Simulation summary

defect complex of an oxygen vacancy and an added nitrogen atom near the a-HfO<sub>2</sub>/a-SiO<sub>2</sub> heterointerface, a-HfO<sub>2</sub> side of interface 1, d = 2.0 Å | HSE06 hybrid DFT (remark: one site in one model; the glass itself may hold the carrier; the passivant doesn't stay bonded at the defect; the defect moves or rebonds away from this site; a nearby site is lower; a lower state of another sort isn't counted; includes a wider rearrangement of the stack; an unsure charge correction; this method missed its lab check) | defect level (+5/+4) above E<sub>V</sub> of a-HfO<sub>2</sub> 0.96 eV
near-interfacial V_O in an amorphous HfO<sub>2</sub>/Al<sub>2</sub>O<sub>3</sub> bilayer, both layers amorphous, site in the amorphous Al<sub>2</sub>O<sub>3</sub> film, 4.1 Å off interface 1, CN = 3 (Al) | HISS (remark: one site in one model; a metastable level in HSE06; a nearby site is lower; a lower state of another sort isn't counted; not converged with the cell's size; a lower structure may be missing; the same calculation in HSE06 missed its lab check) | defect level (+2/+1) above E<sub>V</sub> of a-HfO<sub>2</sub> 4.94 eV